Ga₂AlP₃ [P3m1, #156] was studied in CHGNet 0.3.0 (machine-learned potential) (remark: without LO-TO splitting), where its ω_max(Γ) equals 274 1/cm.
Within GGA-PBEsol, cubic perovskite KNbO₃ (lattice parameters set to AgNbO₃ values) (remark: without LO-TO splitting) is found to have an ω_max(Γ) of 519 1/cm. In experiments on unstrained KNbO3 (cubic, Pm-3m), the highest zone-centre phonon is 815 cm⁻¹ (1180 K, LO3 mode, IR reflectance).
Al3As2Sb [P3m1] (-3% biaxial strain in the (11-20) plane) was studied in PET-OMat-S+D3(BJ) (machine-learned potential) (remark: without LO-TO splitting), where its ω_max(Γ) equals 390 1/cm.
InBr [Cmcm, #63] (under uniaxial strain of -2% in the [100] direction) was studied in DFT-LDA (remark: without LO-TO splitting), where its ω_max(Γ) equals 108 1/cm.
Within MACE-MPA-0 (machine-learned potential), Pb₂SnTiO₆ [R3m, #160] (remark: without LO-TO splitting) is found to have an ω_max(Γ) of 720 1/cm.
CaZnO₂ [R-3m, #166] was studied in MACE-MPA-0 (machine-learned potential) (remark: without LO-TO splitting), where its ω_max(Γ) equals 466 1/cm.
Within GGA-PBEsol, LaLuO₃ [P3m1, #156] (under uniaxial strain of +0.75% in the [11-20] direction) (remark: without LO-TO splitting) is found to have an ω_max(Γ) of 528 1/cm.
PbGe7 [P3m1] was studied in GGA-PBE (remark: without LO-TO splitting), where its ω_max(Γ) equals 256 1/cm.